Within r2SCAN, SrCa3Ge2 in Pmc21 is found to have a root mean square displacement (RMSD) of Sr along the crystallographic a axis at 298 K of 0.122 Å, an rms displacement of Sr along the b axis at 298 K of 0.117 Å, an rms vibrational amplitude of strontium in the c direction at 298 K of 0.107 Å, a root mean square displacement (RMSD) of Ca along the crystallographic a axis at 298 K of 0.120 Å, an rms displacement of Ca along the b axis at 298 K of 0.113 Å and an rms vibrational amplitude of calcium in the c direction at 298 K of 0.123 Å.